DFT results

We ran r²SCAN+rVV10 on K2ErSbTe4 (space group P2/m) and found that its effective electron mass in the b direction is 0.15 mₑ, its electron m* at 3° relative to the a axis is 0.29 mₑ and its me* at 3° from the ab-plane normal is 0.64 mₑ.
We ran r2SCAN on CsHg₂ (space group Imma) and found that its density of states at the Fermi energy including spin-orbit interaction is 0.64 per eV per atom.
We ran r2SCAN on La₅Ru₂Pt₂ (space group Cmce) and found that its ρλ along the worst axis is 31.1 ×10⁻¹⁶ Ω m².
We ran r²SCAN+rVV10 shifted to the HSE06 gap on K₃LiSe₂ (space group Ibam) and found that its refractive index along the a axis at 589 nm is 2.04, its RI at 589 nm (along b) is 2.00 and its index of refraction along c at a wavelength of 589 nm is 1.99.
We ran r2SCAN on NiPdPt₂ (space group P4/mmm) and found that its magnetization M is 0.52 μB/atom.
When C₉H₁₄O₅ (space group P2₁) is calculated with r²SCAN+rVV10, the number of electrons in occupied 2p states per C atom is 2.7, the centroid of the occupied C 2p PDOS (E_VBM = 0) is -4.79 eV, the number of electrons in occupied 1s states per H atom is 0.7, the centroid of the occupied H 1s PDOS (E_VBM = 0) is -4.80 eV, the number of electrons in occupied 2p states per O atom is 4.5 and the centroid of the occupied O 2p PDOS (E_VBM = 0) is -3.67 eV.
When EuRuTeO6 (space group P-31c) is calculated with r2SCAN, the plasma frequency is 0.64 eV, the RMS Fermi velocity is 0.59 ×10⁵ m/s, the interconnect figure of merit ρλ is 92.2 ×10⁻¹⁶ Ω m², the min. plasma freq. is 0.55 eV, the max. plasma freq. is 0.68 eV and the ρλ along the most favorable axis is 85.7 ×10⁻¹⁶ Ω m².
When Rb₃CaSn₂Cl₉ (space group P3̄m1) is calculated with r²SCAN+rVV10, the centroid of the occupied Cl 3p PDOS (E_VBM = 0) is -3.41 eV.
When HgZn(SCN)4 (space group I-4) is calculated with r2SCAN, the CBM effective mass is 2.70 mₑ.
When BaNdGaO4 (space group P212121) is calculated with r2SCAN, the nearest-neighbour Ga–O distance is 1.84 Å, the nearest-neighbour Nd–O distance is 2.34 Å and the nearest-neighbour Ba–O distance is 2.57 Å.
When C8H24Ge4MnN2S10 (space group I-4) is calculated with r²SCAN+rVV10 shifted to the HSE06 gap, the RI at 589 nm (polarization ⊥ c) is 2.05 and the index of refraction along c at a wavelength of 589 nm is 2.03.
We ran r2SCAN on NaLa2GaS5 (space group Cmc21) and found that its size of the Ga NMR quadrupolar coupling CQ is 2.83 MHz and its highest ν_NQR(Ga) is 1.44 MHz.